First-principles data

r2SCAN+rVV10 run on 180° domain wall of (010) orientation in ZrO2 in its polar orthorhombic Pca2_1 structure, locally Pbca wall with reversed tetragonal pattern and polar layers in register, biaxial strain -2% across the polar axis (remark: not checked against measurements) finished: domain wall formation energy (DWE) = -60.7 mJ/m², rigid-wall hopping barrier for one step, O staying in its cation tetrahedron = 399.7 mJ/m², threshold field E_th for barrierless rigid DW displacement at 0 K, O ions remaining in their cation tetrahedra = 21 MV/cm, change in polarization across the wall, with oxygen staying in its cation tetrahedron = 121.3 μC/cm2, excess thickness due to the domain wall = -4 pm